Calculated properties

According to LDA+U, by the generalised Bloch theorem, Li<sub>12</sub>MnO<sub>7</sub> [Pnma] has a period of the spin spiral, by the generalised Bloch theorem of 8 Å. According to LDA+U, by the generalised Bloch theorem, CoFe<sub>2</sub>In<sub>3</sub>AlO<sub>10</sub> [R3m] has a period of the spin spiral, by the generalised Bloch theorem of 10 Å.